First-principles data

Crystal, System, Theory, Remark, Result
"SiHMe3 adsorbed on hydroxylated rutile SnO2(110), with 4.7 terminal OH and 4.7 bridging OH per nm²", "adsorbed without dissociation, 0.78/nm²", rev-vdW-DF2//r2SCAN+rVV10, "not checked against measurements; depends on the slab's thickness; at best metastable, as a reacted form is lower in r2SCAN+rVV10", adsorbate binding energy Eb (more negative = stronger binding) -0.35 eV
C6H6 on Si-terminated Mo3Si(110) with 17.7 preadsorbed Si atoms per nm², A = 1.35 nm², rev-vdW-DF2, this method missed its lab check on clean surfaces; the search may have missed a lower arrangement of the layer, adsorption energy ΔE_ads (exothermic negative) -0.64 eV; change in E_ads with respect to the pristine surface (positive = less strongly bound) -0.11 eV